First-principles data

Crystal & System & Theory & Remark & Result \\
\hline
gaseous dimethylzinc (ZnMe2) & C atom (bonded to 3 H and Zn; one of 2 alike), isolated molecular species & PBEsol ΔSCF on r2SCAN+rVV10 geometries & its lab check passed, but lacked some of these elements & C 1s ionization potential (IP, relative to vacuum, aligned to one experimental line) 289.69 eV; C 1s CLS relative to C coordinated to 4 H in an isolated CH4 molecule -1.15 eV \\
clean (110) surface of molybdenum & C atom (in C4H12N2Sn; bonded to 3 H and N; one of 4 alike) of reacted Sn(NMe2)4 (split into C4H12N2Sn (on Mo) and 2 × C2H6N (on Mo)), coverage 0.89 × 10¹⁴ cm⁻² & RPBE ΔSCF on r2SCAN+rVV10 geometries & its lab check passed, but had no case like this; other products may be lower; the hole is probably overscreened in this small cell; a charge-transfer final state, so the main line may lie higher & C 1s XPS peak position on a Fermi-referenced binding-energy scale calibrated with one measured line 286.12 eV \\
pristine TiN (100) facet & C atom (bonded to N and 2 C; 4.2 Å above the adsorbate-free surface's top heavy atom) of intact adsorbed benzotriazole, coverage 0.86 × 10¹⁴ cm⁻² & r2SCAN ΔSCF on r2SCAN+rVV10 geometries & its lab check passed, but had no case like this; the hole is probably overscreened in this small cell; a charge-transfer final state, so the main line may lie higher & C 1s XPS peak position on a Fermi-referenced binding-energy scale calibrated with one measured line 286.50 eV \\
amorphous HfO2 with 6.7 OH per nm² & C atom (bonded to 2 C and N) of intact adsorbed aniline, coverage 0.84 per nm² & HSE06 ΔSCF on r2SCAN+rVV10 geometries & its lab check passed, but had no case like this; one small patch, and a learned potential made the glass & binding energy Eb of the carbon 1s level with respect to the vacuum level of the surface without adsorbates (calibrated to one measured line) 290.64 eV \\
amorphous SiO2 with 4.1 OH per nm² & C atom (in a molecule with no bond to the surface; bonded to 3 H and C; 0.5 Å below the adsorbate-free surface's top heavy atom) of intact adsorbed GaEt3, coverage 0.69 per nm² & r2SCAN ΔSCF on r2SCAN+rVV10 geometries & its lab check passed, but had no case like this; one small patch, and a learned potential made the glass; the surface is metastable, as it has a lower form & binding energy Eb of the carbon 1s level with respect to the vacuum level of the surface without adsorbates (calibrated to one measured line) 289.88 eV \\
Al2O3(0001) (α phase, clean surface) & C atom (in C4H10AlO; bonded to 3 H and C; one of 2 alike) of reacted AlMe2(OiPr) (split into C4H10AlO (on Al and O) and CH3 (on Al)), coverage 0.73 × 10¹⁴ cm⁻² & PBEsol ΔSCF on r2SCAN+rVV10 geometries & its lab check passed, but had no case like this; other products may be lower & binding energy Eb of the carbon 1s level with respect to the vacuum level of the surface without adsorbates (calibrated to one measured line) 290.08 eV \\
clean (0001) surface of cobalt & C atom (bonded to 2 H, O and C) of intact adsorbed EtOH, coverage 1.19 × 10¹⁴ cm⁻² & r2SCAN ΔSCF on r2SCAN+rVV10 geometries & - & C 1s XPS peak position on a Fermi-referenced binding-energy scale calibrated with one measured line 286.59 eV \\
clean CoSi2(111) with the surface stacking sequence Si/Co/Si & C atom (bonded to 3 H and C) of intact adsorbed EtOH, coverage 0.91 × 10¹⁴ cm⁻² & r2SCAN ΔSCF on r2SCAN+rVV10 geometries & its lab check passed, but had no case like this; the hole is probably overscreened in this small cell & C 1s XPS peak position on a Fermi-referenced binding-energy scale calibrated with one measured line 285.55 eV \\
gaseous tetraisopropoxohafnium (Hf(OiPr)4) & C atom (bonded to H, O and 2 C; one of 4 alike), isolated molecular species & PBEsol ΔSCF on r2SCAN+rVV10 geometries & its lab check passed, but lacked some of these elements & C 1s ionization potential (IP, relative to vacuum, aligned to one experimental line) 291.82 eV; C 1s CLS relative to C coordinated to 4 H in an isolated CH4 molecule 0.98 eV \\
0.25 ML O(hcp)/Ru(0001)-(2×2) & C atom (in C4H10Ga; bonded to 3 H and C; one of 2 alike) of reacted GaEt3 (split into C4H10Ga (on Ru) and C2H5 (on Ru)), coverage 0.99 × 10¹⁴ cm⁻² & RPBE ΔSCF on r2SCAN+rVV10 geometries & its lab check passed, but had no case like this; other products may be lower & C 1s XPS peak position on a Fermi-referenced binding-energy scale calibrated with one measured line 284.11 eV \\
hydroxylated m-ZrO2(-111) at a bridging OH coverage of 4.5 nm⁻² & C atom (in C2H7NOZr; bonded to 3 H and N; one of 2 alike) of the adsorbed product of the step (O)2Zr(NMe2)2* + H2O → (O)2Zr(NMe2)(OH)* + HNMe2 (earlier: Zr(NMe2)4 binds at O-H and loses NMe2 as HNMe2, then the grafted group loses NMe2 as HNMe2 to another O-H), coverage 0.75 × 10¹⁴ cm⁻² & r2SCAN ΔSCF on r2SCAN+rVV10 geometries & its lab check passed, but had no case like this; the product may have lower forms & binding energy Eb of the carbon 1s level with respect to the vacuum level of the surface without adsorbates (calibrated to one measured line) 289.71 eV \\
pristine RuAl (110) facet & C atom (in C2H5; bonded to 2 H and C, and to 2 Ru of the surface; one of 2 alike) of reacted GaEt3 (split into C2H5Ga (on Al and Ru) and 2 × C2H5 (on Ru)), coverage 1.00 × 10¹⁴ cm⁻² & RPBE ΔSCF on r2SCAN+rVV10 geometries & its lab check passed, but had no case like this; other products may be lower & C 1s XPS peak position on a Fermi-referenced binding-energy scale calibrated with one measured line 284.81 eV \\
gaseous propane (C3H8) & C atom (bonded to 3 H and C; one of 2 alike), isolated molecular species & r2SCAN ΔSCF on r2SCAN+rVV10 geometries & - & C 1s ionization potential (IP, relative to vacuum, aligned to one experimental line) 290.53 eV; C 1s CLS relative to C coordinated to 4 H in an isolated CH4 molecule -0.31 eV; initial-state contribution to the C 1s core-level shift relative to C bonded to 4 H in gas-phase CH4 0.15 eV; electronic relaxation part of the carbon 1s XPS shift, referenced to C attached to 4 H in CH4 vapour -0.46 eV \\
gaseous (di-sec-butylamino)silane (SiH3(NsBu2)) & C atom (bonded to H, N and 2 C; one of 2 alike), isolated molecule & HSE06 ΔSCF on r2SCAN+rVV10 geometries & - & C 1s ionization potential (IP, relative to vacuum, aligned to one experimental line) 291.20 eV; C 1s CLS relative to C coordinated to 4 H in an isolated CH4 molecule 0.36 eV \\
clean (001)-oriented C54 TiSi2 surface & C atom (bonded to H, 2 C and Ru, and to Ti of the surface; C-C 1.44 Å, C-Ru 2.22 Å, C-surface Ti 2.52 Å) of intact adsorbed RuCp2, coverage 0.64 × 10¹⁴ cm⁻² & PBEsol ΔSCF on r2SCAN+rVV10 geometries & its lab check passed, but had no case like this; the thin slab distorts; the surface is metastable, as it has a lower form; partly dissociated, with a bond stretched by over 18% & C 1s XPS peak position on a Fermi-referenced binding-energy scale calibrated with one measured line 285.22 eV \\
Si(100)-(2×1) with the dangling bond of every dimer atom saturated by one F & C atom (in C5H13AlO; bonded to 3 H and C; one of 2 alike) of reacted AlMe2(OiPr) (turned into C5H13AlFO (with F from the slab, on Si)), coverage 0.85 × 10¹⁴ cm⁻² & HSE06 ΔSCF on r2SCAN+rVV10 geometries & its lab check passed, but had no case like this; other products may be lower & binding energy Eb of the carbon 1s level with respect to the vacuum level of the surface without adsorbates (calibrated to one measured line) 290.82 eV \\